SCAN run on monoclinic CdK3B5O10 (P2_1/c) finished: ΔE_f = -2.43 eV atom⁻¹
revTPSS run on spinel Fe2GeO4 finished: ΔE_f = -1.26 eV atom⁻¹